Simulation summary

sapphire (aluminum(III) oxide), vacancy on the O sublattice, direction-averaged, at a neutral defect density of 1e20 cm^-3 by r²SCAN + T-matrix and Boltzmann transport (remark: this method missed its lab check; a lower structure may have been missed; this charge state may not be the stable one) -> lattice thermal conductivity (LTC) at T = 200 K 63.7 W/m-K, lattice thermal conductivity (LTC) at T = 400 K 25.0 W/m-K, lattice thermal conductivity (LTC) at T = 600 K 16.3 W/m-K